Formula; Case; Functional; Remark; Bond length O-H [Å]; Shortest bond length O-Al [Å]; Longest bond length O-Al [Å]; Bond length O-Al (to the adsorbate) [Å]; Hydrogen-bond length from H to its acceptor (donated to O) [Å]
hydroxylated α-Al2O3(0001), with 15.3 bridging OH per nm²; "surface O atom (bonded to H and 2 Al, and to Al of the adsorbate; donating an H bond to O; 0.1 Å below the adsorbate-free surface's top heavy atom) beside the adsorbed product of the step O-AlMe2* + O3 → O-AlMe(OOOMe)* (earlier: AlMe3 monomer binds at O-H and loses Me as CH4), coverage 0.73 per nm²"; r2SCAN+rVV10; the product may have lower forms; 0.97; 1.87; 1.93; 2.23; 1.87